monolayer GaSe on Au(100) by r2SCAN+rVV10 → ideal work of separation (unrelaxed) 0.533 J/m², out-of-plane spacing between the 2D layer and the electrode 2.86 Å, contact work function 5.15 eV, sheet-induced vacuum level shift -0.846 eV
Al(100) contact to monolayer HfSe₂ by r2SCAN+rVV10 → ideal work of separation (unrelaxed) 0.376 J/m², out-of-plane spacing between the 2D layer and the electrode 3.07 Å, contact work function 4.45 eV, sheet-induced vacuum level shift 0.528 eV
Cd(0001) contact to monolayer α-In₂Se₃ (octahedral In down) by r2SCAN+rVV10 → ideal work of separation (unrelaxed) 0.558 J/m², out-of-plane spacing between the 2D layer and the electrode 3.07 Å, contact work function 3.93 eV, sheet-induced vacuum level shift -0.157 eV
Ag(111) contact to monolayer ZrNCl by r2SCAN+rVV10 → ideal work of separation (unrelaxed) 0.385 J/m², out-of-plane spacing between the 2D layer and the electrode 3.04 Å, contact work function 4.56 eV, sheet-induced vacuum level shift 0.161 eV